Simulation summary

| crystal | case | method | remark | base-10 logarithm of the uptake rate on W(110) relative to Si3N4 at 250 °C | base-10 logarithm of the uptake rate on W(110) relative to Si3N4 at 400 °C | base-10 logarithm of the uptake rate on W(110) relative to Si3N4 at 550 °C |
|---|---|---|---|---|---|---|
| bare W(110) vs. amorphous Si3N4 (4.3 nm⁻² NH2, 4.3 nm⁻² NH) | initial uptake of TaCl5 with no inhibitor, 10 Pa precursor partial pressure | transition-state theory on r2SCAN+rVV10 (no better than guessing on published processes) | this method missed its lab check on sticking probabilities; first steps on ideal surfaces, not a film's selectivity; one patch of a glass that a learned potential made; the slab has a lower form; this approach missed its lab check on selectivity; uptake on W(110) may be too high | 0.0 | 0.0 | 0.1 |